Q: What does r²SCAN give for monoclinic calcium iron oxide Ca$_3$Fe$_2$O$_7$ (space group No. 4)?
A: The compression modulus is 144 GPa.

Q: What does GGA-PBEsol give for rhombohedral Pt-Cu-Al compound Pt$_2$CuAl$_4$ (space group No. 166)?
A: The compression modulus is 156 GPa.